Crystal & Symmetry & Case & Theory & Remark & Result \\
\hline
FeNiAs₂ & P2₁/m, no. 11 & double counting: fixed, bands: r2scan, kelvin: 600 & r²SCAN+DMFT at 600 K with a fixed double counting, paramagnetic & - & paramagnetic DMFT band gap 0.0 eV; largest screened local moment along one axis from paramagnetic DMFT 0.60 μ_B; maximum DMFT instantaneous local moment √⟨m_z²⟩ 1.82 μ_B \\
Ta3Mn3C & Fd-3m & double counting: fixed, bands: pbesol, kelvin: 600 & PBEsol+DMFT at 600 K with a fixed double counting, paramagnetic & - & paramagnetic DMFT band gap 0.0 eV; DMFT mass enhancement 1/Z 1.64; Sommerfeld coefficient γ per formula unit from DMFT 45.2 mJ/(mol K²); largest screened local moment along one axis from paramagnetic DMFT 0.74 μ_B; maximum DMFT instantaneous local moment √⟨m_z²⟩ 2.14 μ_B \\
YTaVFe₃ & R3m, no. 160 & double counting: fixed, bands: r2scan, kelvin: 600 & r²SCAN+DMFT at 600 K with a fixed double counting, paramagnetic & - & paramagnetic DMFT band gap 0.0 eV; DMFT mass enhancement 1/Z 1.45; Sommerfeld coefficient γ per formula unit from DMFT 23.5 mJ/(mol K²); largest screened local moment along one axis from paramagnetic DMFT 0.39 μ_B; maximum DMFT instantaneous local moment √⟨m_z²⟩ 1.81 μ_B \\
Ba₈Mo₈O₂₃ & I4/mmm, no. 139 & double counting: fixed, bands: pbesol, kelvin: 600 & PBEsol+DMFT at 600 K with a fixed double counting, paramagnetic & - & paramagnetic DMFT band gap 0.0 eV; DMFT mass enhancement 1/Z 2.10; Sommerfeld coefficient γ per formula unit from DMFT 113.7 mJ/(mol K²); largest screened local moment along one axis from paramagnetic DMFT 1.36 μ_B; maximum DMFT instantaneous local moment √⟨m_z²⟩ 2.15 μ_B \\
Fe2Ru3Si & P-3m1 & double counting: fixed, bands: r2scan, kelvin: 600 & r²SCAN+DMFT at 600 K with a fixed double counting, paramagnetic & - & paramagnetic DMFT band gap 0.0 eV; largest screened local moment along one axis from paramagnetic DMFT 2.48 μ_B; maximum DMFT instantaneous local moment √⟨m_z²⟩ 2.75 μ_B \\
Zr₄V₃CrAs₄ & Pm, no. 6 & double counting: fixed, bands: pbesol, kelvin: 600 & PBEsol+DMFT at 600 K with a fixed double counting, paramagnetic & - & paramagnetic DMFT band gap 0.0 eV; DMFT mass enhancement 1/Z 2.10; Sommerfeld coefficient γ per formula unit from DMFT 53.3 mJ/(mol K²); long-time local moment from DMFT 1.69 μ_B; instantaneous local moment (DFT+DMFT) 2.61 μ_B \\
Mn₇OsIr₂Ga₂ & I4̄m2, no. 119 & double counting: fixed, kelvin: 600 & r²SCAN+DMFT at 600 K with a fixed double counting, paramagnetic & - & paramagnetic DMFT band gap 0.0 eV; largest screened local moment along one axis from paramagnetic DMFT 3.16 μ_B; maximum DMFT instantaneous local moment √⟨m_z²⟩ 3.44 μ_B \\
MgNi₂Bi₄ & Cmcm, no. 63 & - & PBEsol+DMFT at 600 K with a fixed double counting, paramagnetic & - & paramagnetic DMFT band gap 0.0 eV; DMFT mass enhancement 1/Z 1.11; Sommerfeld coefficient γ per formula unit from DMFT 8.2 mJ/(mol K²); maximum DMFT instantaneous local moment √⟨m_z²⟩ 0.94 μ_B; largest screened local moment along one axis from paramagnetic DMFT 0.04 μ_B \\
MnNbN & P4/nmm, no. 129 & double counting: following, bands: pbesol, kelvin: 600 & PBEsol+DMFT at 600 K, paramagnetic & - & paramagnetic DMFT band gap 0.0 eV; DMFT mass enhancement 1/Z 3.82; Sommerfeld coefficient γ per formula unit from DMFT 43.5 mJ/(mol K²); long-time local moment from DMFT 1.73 μ_B; instantaneous local moment (DFT+DMFT) 2.57 μ_B \\
Mn₂FeS₃ & P4/nmm, no. 129 & double counting: fixed, bands: pbesol, kelvin: 600 & PBEsol+DMFT at 600 K with a fixed double counting, paramagnetic & - & paramagnetic DMFT band gap 0.0 eV; largest screened local moment along one axis from paramagnetic DMFT 4.10 μ_B; maximum DMFT instantaneous local moment √⟨m_z²⟩ 4.19 μ_B \\
TiCrGe & P6̄2m, no. 189 & double counting: fixed, bands: pbesol, kelvin: 600 & PBEsol+DMFT at 600 K with a fixed double counting, paramagnetic & - & paramagnetic DMFT band gap 0.0 eV; DMFT mass enhancement 1/Z 1.95; Sommerfeld coefficient γ per formula unit from DMFT 26.2 mJ/(mol K²); largest screened local moment along one axis from paramagnetic DMFT 1.12 μ_B; maximum DMFT instantaneous local moment √⟨m_z²⟩ 2.27 μ_B \\
RuRe₂O₆ & Pbcn, no. 60 & double counting: following, bands: r2scan, kelvin: 600 & r²SCAN+DMFT at 600 K, paramagnetic & - & paramagnetic DMFT band gap 0.0 eV; DMFT mass enhancement 1/Z 1.20 \\
SrCoN & P4₂/mmc, no. 131 & double counting: following, bands: pbesol, kelvin: 600 & PBEsol+DMFT at 600 K, paramagnetic & - & paramagnetic DMFT band gap 0.0 eV; largest screened local moment along one axis from paramagnetic DMFT 1.64 μ_B; maximum DMFT instantaneous local moment √⟨m_z²⟩ 1.92 μ_B \\
Sc2PdGe & P21/m & - & PBEsol+DMFT at 600 K with a fixed double counting, paramagnetic & - & paramagnetic DMFT band gap 0.0 eV; DMFT mass enhancement 1/Z 1.00; Sommerfeld coefficient γ per formula unit from DMFT 2.3 mJ/(mol K²); maximum DMFT instantaneous local moment √⟨m_z²⟩ 0.78 μ_B; largest screened local moment along one axis from paramagnetic DMFT 0.00 μ_B \\
CaPd₄Si₂ & P4₂/mnm, no. 136 & - & r²SCAN+DMFT at 600 K with a fixed double counting, paramagnetic & - & paramagnetic DMFT band gap 0.0 eV; DMFT mass enhancement 1/Z 1.00; Sommerfeld coefficient γ per formula unit from DMFT 7.3 mJ/(mol K²); maximum DMFT instantaneous local moment √⟨m_z²⟩ 0.67 μ_B; largest screened local moment along one axis from paramagnetic DMFT 0.00 μ_B \\
Ni3PtSi4 & P21/m & - & r²SCAN+DMFT at 600 K with a fixed double counting, paramagnetic & - & paramagnetic DMFT band gap 0.0 eV; DMFT mass enhancement 1/Z 1.09; Sommerfeld coefficient γ per formula unit from DMFT 4.9 mJ/(mol K²); maximum DMFT instantaneous local moment √⟨m_z²⟩ 0.95 μ_B; largest screened local moment along one axis from paramagnetic DMFT 0.04 μ_B \\
SrPd₂Bi & Pmmn, no. 59 & - & PBEsol+DMFT at 600 K with a fixed double counting, paramagnetic & - & paramagnetic DMFT band gap 0.0 eV; DMFT mass enhancement 1/Z 1.01; Sommerfeld coefficient γ per formula unit from DMFT 4.7 mJ/(mol K²); maximum DMFT instantaneous local moment √⟨m_z²⟩ 0.52 μ_B; largest screened local moment along one axis from paramagnetic DMFT 0.01 μ_B \\
Rh₂RuO₆ & P4₂/mnm, no. 136 & double counting: fixed, bands: pbesol, kelvin: 600 & PBEsol+DMFT at 600 K with a fixed double counting, paramagnetic & - & paramagnetic DMFT band gap 0.0 eV; DMFT mass enhancement 1/Z 1.44; Sommerfeld coefficient γ per formula unit from DMFT 18.6 mJ/(mol K²); largest screened local moment along one axis from paramagnetic DMFT 0.62 μ_B; maximum DMFT instantaneous local moment √⟨m_z²⟩ 1.70 μ_B \\
VMo₃S₈ & P6̄m2, no. 187 & double counting: fixed, bands: r2scan, kelvin: 600 & r²SCAN+DMFT at 600 K with a fixed double counting, paramagnetic & - & paramagnetic DMFT band gap 0.0 eV; DMFT mass enhancement 1/Z 1.45; Sommerfeld coefficient γ per formula unit from DMFT 11.6 mJ/(mol K²); largest screened local moment along one axis from paramagnetic DMFT 0.45 μ_B; maximum DMFT instantaneous local moment √⟨m_z²⟩ 1.78 μ_B \\
Hf₃V₈Cr & P3m1, no. 156 & - & r²SCAN+DMFT at 600 K with a fixed double counting, paramagnetic & - & paramagnetic DMFT band gap 0.0 eV; DMFT mass enhancement 1/Z 1.21; instantaneous local moment (DFT+DMFT) 2.03 μ_B; long-time local moment from DMFT 0.47 μ_B \\
NbV₂Mn₆ & I4/mmm, no. 139 & double counting: fixed, bands: r2scan, kelvin: 600 & r²SCAN+DMFT at 600 K with a fixed double counting, paramagnetic & - & paramagnetic DMFT band gap 0.0 eV; largest screened local moment along one axis from paramagnetic DMFT 2.17 μ_B; maximum DMFT instantaneous local moment √⟨m_z²⟩ 2.86 μ_B \\
Co2Rh & Fd-3m & - & r²SCAN+DMFT at 600 K with a fixed double counting, paramagnetic & - & paramagnetic DMFT band gap 0.0 eV; maximum DMFT instantaneous local moment √⟨m_z²⟩ 1.60 μ_B; largest screened local moment along one axis from paramagnetic DMFT 0.78 μ_B \\
TiNiSi-type MnNiGe & - & double counting: fixed, kelvin: 600 & r²SCAN+DMFT at 600 K with a fixed double counting, paramagnetic & - & paramagnetic DMFT band gap 0.0 eV; largest screened local moment along one axis from paramagnetic DMFT 3.08 μ_B; maximum DMFT instantaneous local moment √⟨m_z²⟩ 3.35 μ_B \\
Co₈Ge & R3̄, no. 148 & double counting: fixed, bands: r2scan, kelvin: 600 & r²SCAN+DMFT at 600 K with a fixed double counting, paramagnetic & - & paramagnetic DMFT band gap 0.0 eV \\
Co₂CuAl₃ & P4/mmm, no. 123 & double counting: fixed, bands: pbesol, kelvin: 600 & PBEsol+DMFT at 600 K with a fixed double counting, paramagnetic & - & paramagnetic DMFT band gap 0.0 eV; DMFT mass enhancement 1/Z 1.41; Sommerfeld coefficient γ per formula unit from DMFT 8.3 mJ/(mol K²); largest screened local moment along one axis from paramagnetic DMFT 0.19 μ_B; maximum DMFT instantaneous local moment √⟨m_z²⟩ 1.32 μ_B \\
ruthenium(VI) oxide (RuO₃) & R3̄c, no. 167 & double counting: following, bands: r2scan, kelvin: 600 & r²SCAN+DMFT at 600 K, paramagnetic & - & paramagnetic DMFT band gap 0.0 eV; DMFT mass enhancement 1/Z 1.23; Sommerfeld coefficient γ per formula unit from DMFT 8.8 mJ/(mol K²); maximum DMFT instantaneous local moment √⟨m_z²⟩ 1.70 μ_B \\
CrRu₄Ga₂Al & P4/mmm, no. 123 & - & PBEsol+DMFT at 600 K with a fixed double counting, paramagnetic & - & paramagnetic DMFT band gap 0.0 eV; DMFT mass enhancement 1/Z 1.90; Sommerfeld coefficient γ per formula unit from DMFT 41.1 mJ/(mol K²); instantaneous local moment (DFT+DMFT) 2.4 μ_B; long-time local moment from DMFT 1.50 μ_B \\
ScTi4CoPd14 & P4/mmm & j: 0.5, double counting: fixed, bands: pbesol, kelvin: 600 & PBEsol+DMFT at 600 K with J = 0.5 eV and a fixed double counting, paramagnetic & - & paramagnetic DMFT band gap 0.0 eV; DMFT mass enhancement 1/Z 2.88; Sommerfeld coefficient γ per formula unit from DMFT 65.9 mJ/(mol K²); largest screened local moment along one axis from paramagnetic DMFT 1.13 μ_B; maximum DMFT instantaneous local moment √⟨m_z²⟩ 1.60 μ_B \\
MgCrC & Pbcm & double counting: fixed, bands: pbesol, kelvin: 600 & PBEsol+DMFT at 600 K with a fixed double counting, paramagnetic & - & paramagnetic DMFT band gap 0.0 eV; DMFT mass enhancement 1/Z 1.59; Sommerfeld coefficient γ per formula unit from DMFT 7.2 mJ/(mol K²); largest screened local moment along one axis from paramagnetic DMFT 0.54 μ_B; maximum DMFT instantaneous local moment √⟨m_z²⟩ 1.97 μ_B \\
TiV2N3 & Immm & double counting: following, bands: r2scan, kelvin: 600 & r²SCAN+DMFT at 600 K, paramagnetic & - & paramagnetic DMFT band gap 0.0 eV \\
TmFe₂Te₄ & P3̄m1, no. 164 & double counting: fixed, bands: pbesol, kelvin: 600 & PBEsol+DMFT at 600 K with a fixed double counting, paramagnetic & 4f levels left out; 4f moments left out & paramagnetic DMFT band gap 0.0 eV; largest screened local moment along one axis from paramagnetic DMFT 2.93 μ_B; maximum DMFT instantaneous local moment √⟨m_z²⟩ 3.06 μ_B \\
Nb4Fe5Ge3 & C2/m & j: 0.7, double counting: fixed, bands: pbesol, kelvin: 600 & PBEsol+DMFT at 600 K with J = 0.7 eV and a fixed double counting, paramagnetic & - & paramagnetic DMFT band gap 0.0 eV; DMFT mass enhancement 1/Z 2.09; Sommerfeld coefficient γ per formula unit from DMFT 108.1 mJ/(mol K²); largest screened local moment along one axis from paramagnetic DMFT 0.99 μ_B; maximum DMFT instantaneous local moment √⟨m_z²⟩ 1.96 μ_B \\